Relaxed structures from a DFT study of the reaction SiH2I2* → SiH2I* + I* on Si-terminated tetragonal WSi2(112) precovered with 8.0 Cl per nm²

They can include metastable forms and reference structures, such as a clean host or a free molecule. Learned potentials proposed many of the starting structures, and made any amorphous part.

A slab (Cl10Si60W24), relaxed in rev-vdW-DF2 with the first 48 atoms held:
94
Lattice="12.8777 0 0 -3.2607 9.6582 0 0 0 27.5" pbc="T T F"
Si 3.079 3.092 6
Si 9.518 3.092 6
Si -0.154 6.311 6
Si 6.285 6.311 6
Si 3.051 9.531 6
Si 9.49 9.531 6
Si 5.51 2.3 6.67
Si 11.949 2.3 6.67
Si 2.276 5.519 6.67
Si 8.715 5.519 6.67
Si -0.957 8.739 6.67
Si 5.482 8.739 6.67
W 1.479 1.485 7.322
W 7.918 1.485 7.322
W 4.685 4.705 7.322
W 11.124 4.705 7.322
W 1.451 7.924 7.322
W 7.89 7.924 7.322
Si 3.887 0.671 7.973
Si 10.326 0.671 7.973
Si 0.654 3.89 7.973
Si 7.093 3.89 7.973
Si 3.86 7.109 7.973
Si 10.299 7.109 7.973
Si 3.085 3.098 8.643
Si 9.524 3.098 8.643
Si -0.148 6.317 8.643
Si 6.29 6.317 8.643
Si 3.057 9.537 8.643
Si 9.496 9.537 8.643
W 5.493 2.283 9.294
W 11.932 2.283 9.294
W 2.26 5.503 9.294
W 8.699 5.503 9.294
W -0.973 8.722 9.294
W 5.465 8.722 9.294
Si 1.462 1.468 9.946
Si 7.901 1.468 9.946
Si 4.668 4.688 9.946
Si 11.107 4.688 9.946
Si 1.435 7.907 9.946
Si 7.874 7.907 9.946
Si 3.893 0.676 10.616
Si 10.332 0.676 10.616
Si 0.66 3.896 10.616
Si 7.099 3.896 10.616
Si 3.866 7.115 10.616
Si 10.304 7.115 10.616
W 3.079 3.105 11.226
W -0.173 6.298 11.239
W 9.519 3.07 11.255
W 6.279 6.315 11.257
W 3.068 9.529 11.251
W 9.486 9.55 11.356
Si 5.524 2.315 11.863
Si 8.68 5.522 11.877
Si 5.484 8.707 11.925
Si -0.982 8.753 11.919
Si 11.915 2.253 11.983
Si 2.26 5.509 12.01
Si 1.516 1.532 12.634
Si 11.123 4.685 12.614
Si 7.929 1.505 12.672
Si 1.448 7.878 12.717
Si 7.831 7.868 12.662
Si 4.646 4.686 12.766
W 3.927 0.715 13.086
W 0.654 3.937 13.203
W 7.126 3.895 13.157
W 3.888 7.132 13.179
W 10.332 7.107 13.162
W 10.293 0.678 13.323
Si 3.043 3.033 13.815
Si -0.164 6.277 13.82
Si 2.916 9.558 13.816
Si 6.239 6.23 13.867
Si 9.41 9.214 14.089
Si 9.125 5.236 14.268
Si 5.449 2.438 14.485
Si 9.124 2.792 14.493
Si 11.665 2.795 14.523
Si -0.369 8.552 14.524
Si 5.097 9.021 14.512
Cl 3.037 6.253 15.436
Cl 0.941 0.684 15.501
Si 1.411 4.64 15.476
Cl 7.759 9.258 15.6
Cl 5.372 2.211 16.544
Cl 8.578 2.679 16.514
Cl 0.2 8.727 16.521
Cl 11.709 2.703 16.61
Cl 4.86 8.904 16.587
Cl 2.375 3.377 16.844
Cl 0.14 5.626 16.819
